{"formula": "amorphous oxide with a metal composition of In:Ga:Zn = 1:1:4", "case": "O atom (bonded to 1 Ga and 2 Zn; to 1 In, 1 Ga and 2 Zn without the defect; 3.12 Å from the defect) at an O vacancy holding one H (charge +1; as H on metal; the missing O was bonded to 4 Zn; nearest metals Zn at 2.1 Å, Zn at 2.3 Å, Zn at 2.4 Å, Zn at 2.6 Å and Zn at 3.3 Å)", "xc": "HSE06 on r²SCAN geometries", "remark": "such values missed their lab check; a learned potential made the glass; includes a lasting rearrangement of the glass", "oxygen-17 quadrupolar coupling C_Q [MHz]": 4.38}
{"formula": "initially bare Si0.5Ge0.5(100), with buckled dimers (p(2×2)), after adsorbing 0.8 HCl per nm²", "case": "removal of one surface atom as GeH(g), 1.23 nm² cell", "xc": "RPBE//r²SCAN+rVV10", "remark": "not checked against measurements; an upper bound; one random arrangement of the alloy", "minimum removal energy over the sites sampled, any ligands coming from the surface [eV]": 4.86}
{"formula": "aqueous cleavage of the In-O bond of [In(OH)3-OSi(OH)3]⁻ (a cluster model of a silicate of In) by HF with H3O⁺", "case": "3 further explicit waters, etchant at 1 mol/L, its parts already together, a path on which the metal first binds the new group", "xc": "ωB97M-V/SMD//B3LYP-D4", "remark": "this method missed its lab check; the metal has fewer neighbors than in many solids, so may react far more easily than its film; the metal may hold too few waters; ωB97M-V's barriers on metals are below measured ones; forms with a further bridge, which can be much lower, were left out", "ΔG‡ at 25 °C (maximum rise in G from the reactants or any prior minimum) [kJ mol⁻¹]": 36.5, "per-bond log10 TST rate (rate in s⁻¹) for 1 M preassociated etchant at T = 25 °C": 6.4}
{"formula": "free-standing h-BN monolayer with one H2O molecule on it and a four-atom pore (one N and its three neighbours removed) whose 6 edge atoms are replaced by O", "xc": "transition-state theory on RPBE-D3(0) on r²SCAN+rVV10 geometries", "remark": "not checked against measurements; rough, by a factor of ten or more; no tunnelling", "log₁₀ of the per-pore translocation rate in s⁻¹ from gas at 25 °C and 1 bar": -9.4, "log₁₀ of the per-pore translocation rate in s⁻¹ from gas at 400 °C and 1 bar": -1.6}
{"formula": "4H-SiC (space group P6₃mc) with 1.56% of the Si atoms replaced by Sb (7.6×10²⁰ cm⁻³)", "case": "periodic array of neutral dopants, site beside 4 C (hexagonal), at the undoped r2SCAN lattice, site symmetry 3m, no spin-orbit coupling", "xc": "r²SCAN", "remark": "not checked against measurements; another form is close in energy, and other methods may prefer it", "doping-induced valence band edge shift (aligned at the host cores) [eV]": -0.029, "VBM spectral weight [%]": 99, "Sb contribution to the valence band maximum [%]": 0.5, "dopant-induced CB edge shift (host-core reference) [eV]": -0.059, "conduction-band-edge spectral weight after doping [%]": 97, "Sb-projected weight of the conduction-band edge [%]": 6.2}
{"formula": "diamond cubic elemental silicon", "case": "O-C pair (O_{i}–C_{i}), charge +1, spin 1/2, about Cs symmetry, nucleus: Si with 4 Si at 2.33 to 2.36 Å, 3.16 Å from the atom with the most spin, mean of 2 alike", "xc": "DD-PBE0 on HSE06 geometries", "remark": "sensitive to the k-mesh; the isotropic part lacks core polarization", "Si-29 contact hyperfine constant [MHz]": -27.2, "²⁹Si dipolar hyperfine coupling T (A∥ = a_iso + 2T) [MHz]": -5.28}
{"formula": "aqueous oxidation of the Si-Si bond of SiH(GeH3)2-SiH3 (a cluster model of SiGe) by HO2⁻", "case": "3 further explicit waters, etchant at 1 mol/L, multistep oxidation", "xc": "LC-ωPBE-D3(BJ)/SMD//B3LYP-D4", "remark": "this method missed its lab check; the change with temperature is unreliable", "base-10 logarithm of the per-bond Eyring rate in s⁻¹ at 80 °C and an etchant concentration of 1 mol L⁻¹": -1.0}
{"formula": "the reaction CH3CH2CH3* → CH3CH2CH2* + H* on Si-terminated TaSi2(10-12)", "xc": "optB88-vdW//rev-vdW-DF2", "remark": "not checked against measurements", "reaction energy at infinite separation of the adsorbed species [eV]": -0.10}
{"formula": "reaction MoH(cyclo[CCHCHCHCH])(CO)3* → MoH(CO)3* + cyclo[CCHCHCHCH]* on Mo(110)", "xc": "harmonic transition-state theory on optB88-vdW//rev-vdW-DF2", "remark": "the same calculation in rev-vdW-DF2 missed its lab check on barriers; the barrier may be far too high, as the path may not begin at the reactant's lowest pose", "log10 of the forward rate constant in s⁻¹ at 200 °C": 5.8, "log10 of the forward rate constant in s⁻¹ at 300 °C": 7.1, "log10 of the forward rate constant in s⁻¹ at 400 °C": 8.0, "300 °C reverse rate constant per site at unit coverages, log10(k/s⁻¹)": 3.9}
{"formula": "C_S in free-standing monolayer 1T-SnS2", "xc": "HSE06", "remark": "a further charge may be stable", "stable defect charge q (E_F = midgap) [e]": 1, "most positive stable charge state [e]": 1, "q_min (stable charge states) [e]": -1}
{"formula": "Rh/B/Rh sandwich with fcc (111) leads and an B coverage of 3.6 atoms/nm²", "case": "listed from the bottom up, close-packed rows parallel, the two leads aligned", "xc": "r²SCAN", "remark": "this method missed its lab check; an idealized interface; it has moments that may be an artifact", "work of separation for the easiest cleavage plane [J/m^2]": 4.34}
{"formula": "oxygen vacancy with incorporated hydrogen near the interface between amorphous Al2O3 and the amorphous InGa3Zn2O8 beneath it", "case": "2.0 Å into the amorphous Al2O3 from interface 1", "xc": "TASK", "remark": "one site in one model; the passivant doesn't stay bonded at the defect; includes a wider rearrangement of the stack; an unsure charge correction; the same calculation in HSE06 missed its lab check", "thermodynamic transition level ε(+3/+1) relative to the valence band maximum of amorphous InGa3Zn2O8 [eV]": 2.30}